Q: What does DD-PBE0 on HSE06 geometries give for a complex of In incorporated on the Ga sublattice and Mn incorporated on the Ga sublattice (In_Ga–Mn_Ga) in gallium nitride (charge -1, spin 5/2, about Cs symmetry, nucleus: Mn with 4 N at 2.06 to 2.07 Å, part of the defect and with the most spin) (remark: transition-metal guests' couplings missed their lab check; the orbital term is left out, and may be large)?
A: The A_iso(⁵⁵Mn) is -103 MHz and the dipolar part T of the ⁵⁵Mn hyperfine interaction (A∥ = a_iso + 2T) is 0.23 MHz.